Simulation summary

Compound; Space group; Theory; Result
CsRbAl6O4N4; C222; r2SCAN+rVV10; "crystal density 4.16 g/cm^3; cohesion energy 5.51 eV atom⁻¹"
In2Ta4N5; P-6m2; r2SCAN+rVV10; "crystal density 11.94 g/cm^3; energy relative to competing phases 125 meV atom⁻¹; cohesion energy 6.70 eV atom⁻¹; DOS at E_F 0.30 per eV per atom"